Calculated properties

r2SCAN+U+rVV10 predicts that Cr2O3F (Cc) has a volume of 10 Å³/atom.

r2SCAN meta-GGA gives lithium calcium germanate (I-42m) a density of 3.66 g/cm³ and a cohesive energy of 5.01 eV/atom.

HSE06 hybrid DFT predicts that KCu3O4 (P4/mmm) has a calculated least direct gap of 2.82 eV.

r2SCAN meta-GGA predicts that LaZnSn2 (P4/nmm) has a volume of 26 Å³/atom.